Simulation summary

crystal & case & functional & remark & density of atomic contacts across the interface between film-side N and electrode-side Mo [per nm²] & shortest contact distance between film N and electrode Mo atoms [Å] & avg. contact length, film N to electrode Mo [Å] & density of atomic contacts across the interface between film-side Al and electrode-side Mo [per nm²] & shortest contact distance between film Al and electrode Mo atoms [Å] & avg. contact length, film Al to electrode Mo [Å] \\
\hline
parallel-plate capacitor of wurtzite-type Al$_{0.67}$Sc$_{0.33}$N(0001) with both Mo(110) plates grounded & 8 cation planes thick, ordered alloy with zigzag chains of the rarer cation, bcc Mo strained to fit the film, abrupt single-domain model, with 1/3 N removed for each outermost cation at its top interface, polarized away from the top interface, at the interface that the polarization points away from & r²SCAN+rVV10 & not checked against measurements & 14.5 & 2.10 & 2.33 & 18.1 & 2.62 & 2.83 \\